First-principles data

compound, symmetry, case, theory, remark, result, experiment
SnSi4C5, I-4, at 6 GPa, PBE0@PBE, -, theoretical band gap 3.13 eV, -
MgZn5S6, R3, -, SevenNet-0 (machine-learned potential), -, volume 20.7 Å³/atom, -
MoWO6, "Pmm2, No. 25", -, SevenNet-l3i5 (machine-learned potential), -, volume 14.6 Å³/atom, -
HgCd3S3Se, P3m1, on the lattice of HgZn3S3Se, DFT (PBEsol), -, mean distance to the nearest neighbour 2.392 Å; mean distance from the Cd site to its 4 nearest neighbours 2.411 Å, -
kesterite copper nickel tin sulfide, -, -2.25% (001) biaxial strain, DFT (PBEsol), -, lattice constant a 5.136 Å; lattice constant c 10.99 Å; density 4.956 g/cm³; mean distance to the nearest neighbour 2.227 Å; shortest distance from Cu to its first shell of neighbours 2.250 Å; longest distance from Cu to its first shell of neighbours 2.253 Å, -
rutile titanium dioxide, -, -, GFN1-xTB (tight binding), -, theoretical smallest direct gap 1.492 eV, smallest direct gap 3.2 eV (rutile)
Al2YLaO6, "R32, No. 155", "+2.4% (0001) biaxial strain, out-of-plane dimension fixed", PET-OMat-S (machine-learned potential), -, "energy relative to the unstrained cell 17.63 meV/atom; mean in-plane stress, positive in tension 10.36 GPa", -
yttrium niobate (YNbO4), "P-4m2, No. 115", -, DFT (PBEsol), without LO-TO splitting, top optical phonon 647 cm-1, "YNbO4 (M fergusonite (monoclinic), C2/c): highest zone-centre phonon 815 cm⁻¹ (powder, Raman-active modes only, Raman spectroscopy)"
AlBNSb, "P-6m2, No. 187", -, PBE+D3(BJ), -, elastic constant C44 4.80 GPa, -
ZrHfSiGeO8, "I-4m2, No. 119", -, WC, -, theoretical band gap 4.62 eV, -
NbMoS2Se2, "P-6m2, No. 187", -, rSCAN, -, theoretical band gap 0.00 eV, -
C, Fd-3m, -1% biaxial strain in the (001) plane, GW (G₀W₀@PBE), -, theoretical smallest direct gap 7.338 eV, "unstrained C (diamond, Fd-3m): smallest direct gap 7.3 eV"
ZnBeSeTe, "P3m1, No. 156", -, MACE-MPA-0 (machine-learned potential), -, elastic constant C44 25.26 GPa; Poisson's ratio (Hill average) 0.299; longitudinal speed of sound in a polycrystal 4.306 km/s; transverse speed of sound in a polycrystal 2.304 km/s; elastic Debye temperature 268.2 K, -
AlSn2, "I4/mmm, No. 139", -3% [110] uniaxial strain, DFT (PBEsol), -, density of states within about 0.2 eV of the Fermi level 0.534 states/eV per atom, -
AlInMgO4, "R3m, No. 160", -, r2SCAN meta-GGA, -, energy of formation -2.67 eV/atom, -
scheelite-type sodium pertechnetate, "I4_1/a, No. 88", -, DFT-LDA, -, energy of formation -2.05 eV/atom, -
Al2NiPt, "P2_1, No. 4", +0.8% (010) biaxial strain, SCAN, -, volume 13.2 Å³/atom, -
GST124 (GeSb2Te4), -, "two-dimensional crystal, -1% in-plane uniaxial strain perpendicular to the shortest lattice vector", rSCAN, -, "energy relative to the unstrained cell 0.603 meV/atom; uniaxial stress, positive in tension -0.854 N/m", -
TaNbO5, P21/m, "+1.6% biaxial strain in the (001) plane, other dimensions held", DFT (PBEsol), -, hole mass (harmonic mean over directions) 2.296 m_e, -
Zr3HfO8, "Amm2, No. 38", +3% (010) biaxial strain, DFT (PBEsol), -, volume 11.4 Å³/atom, -
Co3Ir, "R-3m, No. 166", -, DFT (PBEsol), doubtful: it includes the strain energy of another functional's geometry, energy of formation 0.11 eV/atom, -
Pb4SSe2Te, Pmm2, -4.5% biaxial strain in the (001) plane, rev-vdW-DF2, doubtful, hole mass (harmonic mean over directions) 0.185 m_e, -
As4O4SeTe, C2/m, -, MACE-MPA-0 (machine-learned potential), doubtful: it includes the strain energy of another functional's geometry, energy of formation -0.59 eV/atom, -
Zn2CdO3, "Cm, No. 8", +2.4% (001) biaxial strain, PET-OMat-S (machine-learned potential), -, "energy relative to the unstrained cell 8.569 meV/atom; mean in-plane stress, positive in tension 4.062 GPa", -